La4Ni6Au2SiGe7 (I-42m) ((001) biaxial strain, ε∥ = +2%, ε⊥ = 0) was studied in r²SCAN, where its density of states within about 0.4 eV of the Fermi energy equals 0.551 states/eV per atom, its strain energy per atom equals 10.86 meV/atom and its average of the two in-plane principal stresses (tension taken as positive) equals 4.653 GPa.
Within r²SCAN, Y3MoS6 (R-3) (remark: not the ground state; doubtful: a missing or small moment may come from starting with too little spin, or none) is found to have a density of states within about 0.4 eV of the Fermi energy of 0.618 states/eV per atom and a maximum spin magnetic moment on a single atom of 0.000 Bohr magnetons.